Relaxed structures from a DFT study of these cases:
- a Si vacancy with added H near the interface of SiO2 on the polar faces of 4H-SiC
- a Si vacancy near the interface of SiO2 on the polar faces of 4H-SiC

They can include metastable forms and reference structures, such as a clean host or a free molecule. Learned potentials proposed many of the starting structures, and made any amorphous part.

A periodic cell (C91H9O63Si119, charge -3), relaxed in r2SCAN:
282
Lattice="11.0972 0 0 -0.4268 11.089 0 -0.8096 0.6209 25.9901" pbc="T T T"
C 4.06 4.621 0.495
C 4.936 1.614 0.619
C 3.17 7.62 0.635
C 7.952 1.038 0.726
C 1.877 2.373 0.746
C 0.964 5.293 0.719
C 6.151 6.854 0.699
C 8.265 9.024 0.69
C 2.31 10.552 0.747
C 10.842 0.104 0.757
C 10.002 3.046 0.775
C 7.024 3.882 0.775
C 9.175 6.06 0.807
C 0.174 8.281 0.794
C 5.298 9.805 0.77
Si 3.623 2.881 1.217
Si 2.748 5.842 1.165
Si 6.586 2.166 1.345
Si 5.73 5.121 1.296
Si 7.845 7.317 1.349
Si 4.873 8.077 1.337
Si 1.887 8.811 1.341
Si 7.024 10.315 1.266
Si 1.451 0.652 1.374
Si 0.596 3.57 1.377
Si 8.728 4.311 1.389
Si -0.234 6.577 1.431
Si 9.972 9.492 1.373
Si 4.028 11.033 1.352
Si 9.623 1.358 1.487
C 3.606 2.886 3.145
C 2.736 5.833 3.115
C 1.453 0.66 3.249
C 6.578 2.142 3.226
C 5.713 5.103 3.189
C 7.861 7.312 3.226
C 4.864 8.065 3.212
C 1.888 8.798 3.224
C 9.983 9.512 3.249
C 7.019 10.305 3.181
C 4.02 11.027 3.228
C 9.586 1.379 3.318
C 0.603 3.599 3.25
C 8.72 4.349 3.255
C -0.237 6.563 3.279
Si 5.292 3.377 3.842
Si 2.325 4.114 3.818
Si 4.431 6.333 3.826
Si 6.576 8.563 3.841
Si 6.154 0.42 3.862
Si 3.168 1.168 3.856
Si 0.193 1.887 3.92
Si 8.281 2.624 3.891
Si 10.43 4.835 3.893
Si 7.422 5.587 3.858
Si 1.48 7.063 3.852
Si 9.566 7.796 3.892
Si 3.589 9.299 3.867
Si 0.6 10.019 3.882
Si 8.709 10.743 3.9
C 6.146 0.407 5.745
C 5.288 3.372 5.732
C 2.32 4.114 5.721
C 7.419 5.588 5.739
C 4.428 6.335 5.719
C 1.469 7.065 5.739
C 6.567 8.557 5.73
C 3.16 1.164 5.75
C 0.178 1.89 5.786
C 8.274 2.623 5.761
C 10.421 4.841 5.763
C 9.562 7.799 5.765
C 3.582 9.296 5.751
C 0.595 10.023 5.766
C 8.701 10.746 5.771
Si 1.456 0.661 6.415
Si 9.556 1.386 6.396
Si 6.56 2.129 6.384
Si 3.587 2.884 6.394
Si 0.616 3.621 6.392
Si 8.704 4.352 6.382
Si 5.703 5.103 6.368
Si 2.736 5.833 6.389
Si -0.24 6.571 6.384
Si 7.84 7.321 6.377
Si 4.858 8.06 6.382
Si 1.879 8.792 6.398
Si 9.984 9.524 6.414
Si 6.991 10.269 6.409
Si 4.012 11.017 6.401
C 6.55 2.122 8.248
C 8.704 4.349 8.243
C 5.694 5.105 8.234
C -0.243 6.576 8.247
C 7.831 7.327 8.237
C 1.446 0.663 8.293
C 9.551 1.382 8.252
C 3.581 2.879 8.28
C 0.614 3.622 8.259
C 2.723 5.83 8.269
C 4.85 8.059 8.257
C 1.868 8.794 8.27
C 9.977 9.528 8.284
C 6.984 10.274 8.282
C 4.003 11.014 8.28
Si 6.961 3.852 8.846
Si 9.13 6.108 8.845
Si 7.844 0.914 8.934
Si 1.878 2.394 8.943
Si 10.009 3.094 8.869
Si 3.999 4.604 8.931
Si 1.018 5.342 8.936
Si 6.126 6.828 8.905
Si 3.145 7.558 8.927
Si 0.161 8.296 8.928
Si 8.259 9.043 8.937
Si 5.279 9.778 8.948
Si 2.3 10.514 8.933
Si -0.699 11.255 8.935
Si 4.852 1.645 8.952
C 10.021 3.078 10.718
C 6.949 3.847 10.68
C 9.124 6.109 10.68
C 7.844 0.919 10.804
C 1.87 2.4 10.837
C 3.996 4.605 10.822
C 1.005 5.337 10.837
C 6.12 6.825 10.774
C 3.134 7.558 10.787
C 0.144 8.29 10.806
C 8.251 9.035 10.813
C 5.272 9.779 10.819
C 2.289 10.516 10.806
C -0.709 11.258 10.818
C 4.845 1.647 10.858
Si 8.698 4.342 11.115
Si 1.433 0.659 11.434
Si 5.734 5.098 11.4
Si -0.309 6.561 11.446
Si 7.827 7.288 11.411
Si 1.857 8.784 11.444
Si 9.536 1.406 11.494
Si 6.579 2.156 11.459
Si 3.569 2.894 11.513
Si 0.566 3.613 11.486
Si 2.724 5.851 11.48
Si 4.851 8.058 11.521
Si 9.954 9.527 11.451
Si 6.972 10.269 11.533
Si 3.999 10.984 11.496
C 8.718 4.301 12.831
C 1.437 0.664 13.283
C 5.772 5.081 13.261
C 7.893 7.166 13.27
C 4.75 8.012 13.306
C 1.813 8.798 13.308
C 9.949 9.545 13.317
C 6.999 10.392 13.311
C 6.575 2.198 13.362
C 0.532 3.613 13.435
C 2.727 5.832 13.374
C -0.348 6.542 13.356
C 3.989 10.975 13.39
C 9.562 1.435 13.47
C 3.546 2.909 13.461
H 7.075 7.807 13.635
Si 7.598 5.393 13.792
Si 6.169 0.405 13.943
Si 8.319 2.846 13.884
Si 5.317 3.417 13.945
Si 10.152 4.78 13.874
Si 4.534 6.358 13.9
Si 1.381 7.07 13.917
Si 9.477 7.822 13.921
Si 0.559 10.025 13.906
Si 3.146 1.122 13.957
Si 0.187 1.859 14.014
Si 3.567 9.169 13.992
Si 8.61 10.74 13.976
Si 2.219 4.188 14.052
C 8.67 4.373 15.149
H 1.239 7.139 15.37
O 4.77 6.154 15.54
O 9.239 7.95 15.53
O 6.027 0.591 15.559
O 2.948 1.013 15.592
O 5.497 3.624 15.577
O 3.307 8.946 15.625
O 0.635 10.201 15.555
O 8.645 10.523 15.626
O 0.425 1.648 15.68
O 2.01 4.457 15.688
Si 1.533 0.524 16.228
H 8.638 4.42 16.234
Si 8.426 9.089 16.393
Si 5.202 4.922 16.496
O 6.901 8.716 16.705
H 10.397 1.666 17.037
Si 6.258 0.939 17.097
Si 2.449 5.14 17.099
O 2.506 6.748 17.108
Si 3.192 8.242 17.088
O 7.476 2.009 17.278
O 3.923 4.57 17.434
O 6.325 5.253 17.617
O 4.924 1.673 17.703
O 4.665 8.18 17.699
O 9.21 9.051 17.836
O 1.272 11.488 17.829
O 10.03 1.512 17.923
O 6.183 10.708 17.911
O 2.164 9.075 18.048
Si 5.971 9.069 18.194
Si 8.661 2.22 18.346
O 1.556 4.584 18.345
O 8.892 3.826 18.521
O 9.152 6.512 18.71
Si 1.625 10.315 18.924
Si 8.645 8.047 18.976
O 7.052 8.181 19.119
Si 4.638 2.28 19.17
Si 5.955 5.109 19.222
O 3.059 2.61 19.373
O 5.498 3.588 19.526
Si 8.812 5.13 19.469
Si 1.941 3.718 19.664
H 4.954 6.071 19.673
O 5.108 9.542 19.684
O 8.222 1.542 19.762
O 0.261 10.066 19.766
O 7.323 5.285 20.078
O 2.727 10.657 20.071
O 5.135 1.166 20.223
O 0.582 3.017 20.216
O 9.312 8.504 20.381
Si 4.334 10.68 20.436
O 9.844 4.89 20.699
O 2.46 4.695 20.893
Si -0.86 9.722 20.86
Si 8.732 1.183 21.238
Si -0.47 3.613 21.301
O 9.309 10.993 21.271
O 9.599 2.466 21.751
O 1.071 6.729 21.79
O 4.716 10.568 22.047
O 7.435 0.96 22.213
Si 1.671 5.27 22.181
O -0.133 9.116 22.198
O 0.446 4.23 22.522
Si 0.215 7.67 22.789
Si 5.669 11.488 22.966
O 9.972 6.829 23.215
O 2.558 5.504 23.521
O 5.176 1.493 23.731
O 8.825 4.467 24.092
O 1.15 7.876 24.108
O 4.164 3.683 24.222
O 9.747 2.032 24.329
O 5.097 5.985 24.316
O 3.939 8.179 24.278
O 6.675 8.245 24.284
O 2.379 10.106 24.33
O 8.719 10.364 24.337
O 6.177 10.666 24.269
O -0.003 11.258 24.33
O 2.62 1.584 24.361
Si 9.589 5.884 24.46
Si 3.703 5.155 24.606
Si 4.101 2.169 24.705
Si 5.322 7.51 24.823
Si 2.446 8.555 24.781
Si 7.31 9.678 24.823
Si 1.498 11.318 24.895
Si 9.626 11.626 24.885
Si 8.777 3.128 25.038
O 7.41 2.162 25.314
O -0.104 5.646 25.282
O 8.543 6.761 25.349
H 0.98 3.003 25.641
H 6.245 4.491 25.672
H -0.656 8.856 25.69
H 4.463 10.436 25.667

A periodic cell (C91H9O63Si119, charge -3), relaxed in r2SCAN:
282
Lattice="11.0972 0 0 -0.4268 11.089 0 -0.8096 0.6209 25.9901" pbc="T T T"
C 4.061 4.617 0.493
C 4.936 1.611 0.618
C 3.171 7.616 0.634
C 7.952 1.034 0.724
C 1.877 2.369 0.745
C 0.965 5.289 0.718
C 6.152 6.851 0.698
C 8.266 9.021 0.689
C 2.311 10.549 0.746
C 10.843 0.1 0.756
C 10.003 3.042 0.773
C 7.025 3.879 0.773
C 9.176 6.057 0.805
C 0.175 8.278 0.793
C 5.299 9.801 0.769
Si 3.623 2.878 1.216
Si 2.749 5.839 1.164
Si 6.587 2.162 1.343
Si 5.731 5.118 1.295
Si 7.846 7.314 1.347
Si 4.873 8.074 1.336
Si 1.888 8.807 1.34
Si 7.025 10.311 1.264
Si 1.451 0.648 1.373
Si 0.597 3.567 1.376
Si 8.729 4.308 1.387
Si -0.233 6.574 1.429
Si 9.973 9.489 1.372
Si 4.029 11.029 1.351
Si 9.624 1.355 1.486
C 3.607 2.882 3.144
C 2.737 5.829 3.114
C 1.454 0.656 3.248
C 6.578 2.139 3.224
C 0.604 3.596 3.249
C 5.714 5.1 3.187
C 7.862 7.309 3.224
C 4.865 8.061 3.212
C 1.889 8.794 3.223
C 9.985 9.509 3.248
C 7.02 10.301 3.18
C 4.021 11.023 3.227
C 9.587 1.375 3.316
C 8.721 4.345 3.253
C -0.236 6.56 3.278
Si 5.293 3.374 3.841
Si 2.326 4.111 3.817
Si 4.432 6.329 3.825
Si 6.577 8.56 3.84
Si 6.155 0.416 3.861
Si 3.169 1.165 3.855
Si 0.195 1.883 3.919
Si 8.282 2.62 3.889
Si 10.431 4.832 3.892
Si 7.423 5.584 3.856
Si 1.481 7.06 3.851
Si 9.567 7.793 3.891
Si 3.59 9.295 3.867
Si 0.601 10.015 3.882
Si 8.71 10.739 3.898
C 6.147 0.404 5.744
C 3.16 1.16 5.75
C 5.289 3.368 5.731
C 2.321 4.112 5.721
C 7.42 5.584 5.737
C 4.429 6.332 5.719
C 1.471 7.062 5.737
C 6.568 8.554 5.729
C 0.179 1.886 5.784
C 8.275 2.618 5.758
C 10.422 4.838 5.761
C 9.563 7.796 5.763
C 3.583 9.293 5.751
C 0.596 10.019 5.767
C 8.702 10.742 5.77
Si 1.456 0.657 6.414
Si 9.557 1.382 6.395
Si 6.562 2.125 6.383
Si 3.589 2.88 6.393
Si 0.617 3.618 6.39
Si 8.705 4.348 6.379
Si 5.705 5.099 6.366
Si 2.737 5.831 6.389
Si -0.239 6.568 6.382
Si 7.842 7.316 6.377
Si 4.86 8.057 6.381
Si 1.88 8.787 6.399
Si 9.984 9.52 6.415
Si 6.993 10.265 6.409
Si 4.013 11.014 6.399
C 9.552 1.379 8.25
C 6.55 2.117 8.246
C 8.704 4.343 8.236
C 5.695 5.102 8.232
C -0.241 6.573 8.242
C 7.834 7.322 8.234
C 1.446 0.66 8.292
C 3.582 2.875 8.278
C 0.616 3.62 8.256
C 2.724 5.83 8.272
C 4.854 8.056 8.258
C 1.87 8.788 8.275
C 9.977 9.524 8.284
C 6.987 10.271 8.282
C 4.003 11.011 8.28
Si 6.963 3.849 8.843
Si 9.133 6.101 8.846
Si 7.847 0.911 8.933
Si 1.877 2.391 8.941
Si 10.01 3.091 8.867
Si 4.001 4.6 8.927
Si 1.016 5.34 8.935
Si 6.135 6.823 8.905
Si 3.151 7.556 8.925
Si 0.158 8.29 8.928
Si 8.26 9.034 8.944
Si 5.282 9.778 8.942
Si 2.3 10.513 8.932
Si -0.701 11.251 8.936
Si 4.854 1.643 8.95
C 10.023 3.073 10.713
C 6.949 3.845 10.676
C 9.124 6.103 10.667
C 7.844 0.919 10.804
C 1.87 2.396 10.835
C 3.995 4.6 10.816
C 1.005 5.337 10.836
C 6.119 6.822 10.772
C 3.137 7.557 10.805
C 0.142 8.285 10.807
C 8.247 9.032 10.815
C 5.271 9.777 10.82
C 2.287 10.514 10.807
C -0.711 11.255 10.817
C 4.846 1.643 10.859
Si 8.702 4.344 11.114
Si 1.426 0.659 11.433
Si 5.736 5.093 11.394
Si 1.845 8.787 11.439
Si 9.536 1.406 11.497
Si 6.582 2.158 11.46
Si 3.568 2.891 11.509
Si 0.564 3.611 11.484
Si 2.722 5.838 11.473
Si -0.322 6.554 11.454
Si 7.827 7.289 11.479
Si 4.853 8.053 11.46
Si 9.945 9.521 11.453
Si 6.979 10.27 11.532
Si 3.994 10.986 11.493
C 8.716 4.281 12.826
C 1.43 0.661 13.283
C 5.772 5.074 13.251
C 7.892 7.154 13.258
C 4.765 8.034 13.334
C 1.811 8.794 13.306
C 9.938 9.535 13.315
C 6.976 10.399 13.311
C 6.572 2.203 13.361
C 0.535 3.617 13.433
C 2.747 5.848 13.369
C -0.334 6.542 13.36
C 3.98 10.98 13.395
C 9.554 1.428 13.473
C 3.546 2.911 13.458
H 5.763 8.374 13.663
Si 7.617 5.446 13.762
Si 6.166 0.425 13.943
Si 8.318 2.856 13.889
Si 5.321 3.419 13.941
Si 10.145 4.789 13.866
Si 4.537 6.306 13.911
Si 1.372 7.064 13.92
Si 9.415 7.798 13.907
Si 0.535 10.023 13.907
Si 3.133 1.132 13.958
Si 0.179 1.86 14.012
Si 2.221 4.189 14.047
Si 3.504 9.217 14.015
Si 8.601 10.727 13.975
C 8.673 4.389 15.142
H 1.262 7.143 15.374
O 4.787 6.162 15.543
O 9.272 7.94 15.536
O 6.019 0.6 15.56
O 2.943 1.016 15.592
O 5.491 3.628 15.575
O 3.311 8.964 15.638
O 0.637 10.2 15.555
O 8.631 10.506 15.621
O 0.422 1.649 15.679
O 2.024 4.468 15.682
Si 1.527 0.526 16.227
H 8.652 4.444 16.227
Si 8.43 9.062 16.381
Si 5.216 4.922 16.501
O 6.9 8.7 16.704
H 10.398 1.674 17.034
Si 6.261 0.94 17.098
Si 2.455 5.144 17.098
O 2.51 6.753 17.107
Si 3.19 8.246 17.103
O 7.475 2.013 17.281
O 3.931 4.581 17.434
O 6.334 5.254 17.623
O 4.926 1.67 17.707
O 4.665 8.181 17.698
O 9.203 9.048 17.834
O 1.272 11.489 17.829
O 10.031 1.514 17.919
O 6.191 10.704 17.901
O 2.16 9.077 18.056
Si 5.979 9.067 18.189
Si 8.663 2.22 18.347
O 1.561 4.586 18.341
O 8.894 3.824 18.529
O 9.152 6.511 18.714
Si 1.623 10.321 18.929
Si 8.645 8.047 18.975
O 7.051 8.18 19.124
Si 4.641 2.281 19.172
Si 5.96 5.111 19.228
O 3.062 2.612 19.37
O 5.5 3.59 19.528
Si 8.815 5.13 19.474
Si 1.944 3.72 19.662
H 4.959 6.073 19.677
O 5.108 9.548 19.676
O 8.225 1.536 19.761
O 0.259 10.075 19.771
O 7.327 5.284 20.087
O 2.729 10.663 20.071
O 5.137 1.17 20.228
O 0.585 3.02 20.211
O 9.313 8.504 20.381
Si 4.336 10.682 20.435
O 9.848 4.892 20.703
O 2.463 4.697 20.89
Si -0.861 9.722 20.863
Si 8.733 1.183 21.239
Si -0.466 3.613 21.3
O 9.307 10.991 21.277
O 9.603 2.466 21.748
O 1.071 6.728 21.789
O 4.721 10.565 22.045
O 7.436 0.963 22.213
Si 1.674 5.269 22.18
O -0.131 9.114 22.198
O 0.452 4.227 22.521
Si 0.215 7.667 22.789
Si 5.67 11.487 22.966
O 9.973 6.826 23.214
O 2.562 5.505 23.519
O 5.176 1.49 23.73
O 8.826 4.463 24.09
O 1.15 7.872 24.108
O 4.163 3.68 24.22
O 9.748 2.028 24.327
O 5.099 5.982 24.315
O 3.939 8.175 24.276
O 6.676 8.243 24.283
O 2.38 10.103 24.329
O 8.72 10.361 24.335
O 6.179 10.664 24.268
O -0.002 11.254 24.329
O 2.619 1.581 24.359
Si 9.59 5.88 24.459
Si 3.704 5.153 24.605
Si 4.1 2.166 24.704
Si 5.323 7.507 24.822
Si 2.447 8.552 24.781
Si 7.311 9.675 24.822
Si 1.498 11.315 24.894
Si 9.627 11.622 24.884
Si 8.779 3.124 25.036
O 7.411 2.158 25.312
O -0.103 5.642 25.28
O 8.544 6.757 25.347
H 0.981 2.999 25.64
H 6.246 4.487 25.67
H -0.655 8.853 25.689
H 4.464 10.433 25.666

A periodic cell (C91H9O63Si119, charge -2, net moment 1 μB), relaxed in r2SCAN:
282
Lattice="11.0972 0 0 -0.4268 11.089 0 -0.8096 0.6209 25.9901" pbc="T T T"
C 4.061 4.62 0.494
C 4.935 1.613 0.618
C 3.17 7.619 0.634
C 7.951 1.037 0.725
C 1.876 2.372 0.746
C 0.964 5.292 0.718
C 6.151 6.853 0.699
C 8.266 9.023 0.69
C 2.31 10.551 0.746
C 10.842 0.103 0.757
C 10.001 3.045 0.775
C 7.024 3.881 0.775
C 9.175 6.059 0.807
C 0.174 8.28 0.795
C 5.298 9.804 0.77
Si 3.623 2.881 1.213
Si 2.748 5.841 1.16
Si 6.585 2.164 1.342
Si 5.73 5.12 1.293
Si 7.845 7.316 1.346
Si 4.873 8.076 1.334
Si 1.887 8.81 1.338
Si 7.024 10.314 1.261
Si 4.027 11.032 1.349
Si 1.45 0.651 1.37
Si 0.595 3.569 1.374
Si 8.727 4.31 1.386
Si -0.234 6.576 1.428
Si 9.972 9.491 1.37
Si 9.623 1.357 1.484
C 3.606 2.885 3.145
C 2.735 5.832 3.115
C 1.452 0.659 3.249
C 6.577 2.142 3.227
C 5.712 5.103 3.189
C 7.861 7.311 3.227
C 4.864 8.064 3.213
C 1.888 8.797 3.224
C 9.983 9.511 3.25
C 7.018 10.304 3.181
C 4.019 11.026 3.228
C 9.585 1.379 3.318
C 0.602 3.598 3.251
C 8.72 4.348 3.256
C -0.237 6.562 3.28
Si 5.291 3.376 3.838
Si 2.324 4.113 3.814
Si 4.431 6.332 3.822
Si 1.48 7.062 3.848
Si 6.576 8.563 3.836
Si 6.153 0.419 3.857
Si 3.167 1.168 3.851
Si 0.193 1.886 3.916
Si 8.281 2.623 3.887
Si 10.429 4.835 3.89
Si 7.421 5.586 3.854
Si 9.566 7.795 3.888
Si 3.589 9.298 3.862
Si 0.6 10.018 3.878
Si 8.709 10.742 3.895
C 6.145 0.407 5.745
C 5.288 3.371 5.734
C 2.319 4.115 5.722
C 7.419 5.587 5.74
C 4.428 6.334 5.72
C 1.469 7.065 5.74
C 6.567 8.556 5.73
C 3.158 1.164 5.75
C 0.177 1.889 5.787
C 8.274 2.622 5.763
C 10.421 4.841 5.764
C 9.562 7.799 5.766
C 3.581 9.296 5.751
C 0.594 10.022 5.767
C 8.7 10.746 5.771
Si 1.455 0.66 6.409
Si 9.555 1.386 6.391
Si 6.56 2.129 6.378
Si 3.587 2.884 6.388
Si 0.616 3.621 6.387
Si 8.704 4.352 6.377
Si 5.703 5.102 6.362
Si 2.736 5.833 6.384
Si -0.24 6.57 6.379
Si 7.84 7.319 6.37
Si 4.858 8.059 6.374
Si 1.879 8.791 6.393
Si 9.984 9.523 6.407
Si 6.991 10.269 6.4
Si 4.01 11.018 6.392
C 8.704 4.349 8.245
C 5.694 5.105 8.235
C -0.243 6.576 8.249
C 7.832 7.325 8.237
C 1.445 0.663 8.293
C 9.549 1.382 8.255
C 6.55 2.121 8.251
C 3.58 2.88 8.28
C 0.614 3.622 8.26
C 2.723 5.832 8.271
C 4.85 8.058 8.255
C 1.868 8.793 8.272
C 9.977 9.527 8.285
C 6.983 10.273 8.281
C 4 11.016 8.277
Si 6.962 3.854 8.841
Si 9.132 6.106 8.842
Si 7.844 0.913 8.922
Si 4.85 1.646 8.944
Si 1.877 2.394 8.937
Si 10.01 3.095 8.864
Si 4 4.605 8.925
Si 1.019 5.342 8.931
Si 6.127 6.828 8.897
Si 3.147 7.559 8.92
Si 0.161 8.295 8.923
Si 8.26 9.039 8.924
Si 5.273 9.779 8.928
Si 2.298 10.515 8.926
Si -0.699 11.255 8.928
C 10.021 3.077 10.719
C 6.951 3.848 10.682
C 9.127 6.108 10.682
C 7.843 0.92 10.813
C 1.87 2.401 10.836
C 3.998 4.607 10.823
C 1.008 5.339 10.839
C 6.121 6.829 10.774
C 3.138 7.562 10.793
C 0.144 8.29 10.809
C 8.249 9.034 10.813
C 5.264 9.784 10.807
C 2.287 10.518 10.806
C -0.71 11.257 10.818
C 4.843 1.65 10.858
Si 8.7 4.341 11.115
Si 1.433 0.663 11.429
Si 5.734 5.099 11.395
Si -0.305 6.559 11.445
Si 7.831 7.281 11.406
Si 1.856 8.788 11.44
Si 9.958 9.527 11.446
Si 9.543 1.407 11.485
Si 6.572 2.162 11.453
Si 3.566 2.899 11.51
Si 0.568 3.614 11.482
Si 2.728 5.852 11.478
Si 4.852 8.065 11.496
Si 6.962 10.267 11.466
Si 3.989 10.993 11.487
C 8.721 4.297 12.834
C 1.431 0.666 13.28
C 5.78 5.086 13.261
C 7.904 7.166 13.271
C 4.769 8.049 13.307
C 1.818 8.801 13.306
C 9.95 9.538 13.321
C 6.988 10.456 13.284
C 6.573 2.198 13.362
C 0.534 3.614 13.436
C 2.745 5.851 13.377
C -0.339 6.538 13.357
C 3.973 10.988 13.392
C 9.55 1.424 13.468
C 3.545 2.917 13.462
H 7.088 7.791 13.657
Si 7.606 5.389 13.798
Si 8.319 2.849 13.893
Si 10.158 4.777 13.877
Si 4.554 6.363 13.914
Si 1.387 7.074 13.923
Si 9.493 7.808 13.93
Si 0.566 10.029 13.911
Si 6.111 0.447 13.967
Si 3.128 1.138 13.962
Si 0.189 1.859 14.018
Si 5.31 3.428 13.952
Si 3.553 9.193 14.008
Si 8.652 10.735 14.001
Si 2.222 4.198 14.058
C 8.675 4.371 15.155
H 1.24 7.151 15.375
O 4.8 6.17 15.544
O 9.248 7.936 15.535
O 6.019 0.583 15.575
O 2.94 1.019 15.593
O 5.5 3.635 15.578
O 3.309 8.954 15.629
O 0.632 10.205 15.556
O 8.62 10.492 15.627
O 0.42 1.647 15.678
O 2.007 4.468 15.686
Si 1.529 0.526 16.24
H 8.642 4.417 16.24
Si 8.423 9.056 16.413
Si 5.21 4.93 16.509
O 6.895 8.69 16.698
Si 6.265 0.935 17.119
H 10.412 1.703 17.055
Si 2.445 5.144 17.106
O 2.503 6.753 17.097
Si 3.187 8.245 17.099
O 7.487 2 17.274
O 3.922 4.578 17.426
O 6.331 5.253 17.628
O 4.93 1.669 17.71
O 4.662 8.175 17.697
O 9.206 9.039 17.847
O 1.269 11.489 17.836
O 10.033 1.512 17.927
O 6.202 10.692 17.903
O 2.158 9.081 18.046
Si 5.964 9.062 18.207
O 1.554 4.584 18.345
Si 8.664 2.218 18.356
O 8.887 3.825 18.521
O 9.149 6.508 18.717
Si 1.618 10.314 18.936
Si 8.642 8.039 18.995
O 7.048 8.175 19.122
Si 4.636 2.279 19.179
Si 5.959 5.108 19.238
O 3.057 2.61 19.364
O 5.496 3.588 19.528
Si 8.816 5.125 19.48
Si 1.94 3.717 19.668
H 4.958 6.072 19.681
O 5.099 9.545 19.675
O 8.219 1.533 19.763
O 0.251 10.062 19.765
O 7.328 5.28 20.091
O 2.723 10.653 20.077
O 5.132 1.163 20.227
O 0.582 3.013 20.215
O 9.306 8.503 20.395
Si 4.33 10.678 20.445
O 9.852 4.885 20.701
O 2.462 4.695 20.891
Si -0.862 9.721 20.872
Si 8.73 1.181 21.245
Si -0.465 3.608 21.307
O 9.308 10.992 21.275
O 9.597 2.465 21.749
O 1.07 6.726 21.788
O 4.72 10.559 22.048
O 7.431 0.958 22.213
Si 1.673 5.269 22.182
O -0.127 9.115 22.201
O 0.453 4.225 22.524
Si 0.216 7.666 22.791
Si 5.668 11.485 22.971
O 9.972 6.828 23.214
O 2.562 5.506 23.519
O 5.172 1.489 23.728
O 8.824 4.466 24.091
O 1.152 7.871 24.11
O 4.164 3.682 24.22
O 9.745 2.03 24.327
O 5.1 5.983 24.316
O 3.94 8.178 24.277
O 6.677 8.244 24.283
O 2.379 10.105 24.328
O 8.719 10.363 24.336
O 6.176 10.665 24.274
O -0.005 11.256 24.329
O 2.617 1.584 24.36
Si 9.588 5.882 24.459
Si 3.706 5.155 24.603
Si 4.098 2.168 24.703
Si 5.324 7.509 24.821
Si 2.448 8.554 24.779
Si 7.311 9.675 24.822
Si 1.497 11.317 24.892
Si 9.626 11.624 24.883
Si 8.776 3.127 25.036
O 7.408 2.16 25.313
O -0.105 5.643 25.282
O 8.544 6.76 25.349
H 0.98 3.002 25.641
H 6.245 4.491 25.672
H -0.657 8.855 25.69
H 4.462 10.435 25.667
